Computed values

harmonic transition-state theory on r²SCAN+rVV10//rev-vdW-DF2 predicts that the reaction CH3CHCH* → CH2CHCH* + H* on Si-terminated TaSi2(10-12) (remark: the same calculation in rev-vdW-DF2 missed its lab check on barriers) has a log10 of the forward rate constant in s⁻¹ at 200 °C of -1.7, a log10 of the forward rate constant in s⁻¹ at 300 °C of 0.7, a log10 of the forward rate constant in s⁻¹ at 400 °C of 2.4 and a log10 k_b (s⁻¹ per site, unit coverages) at 300 °C of -1.1.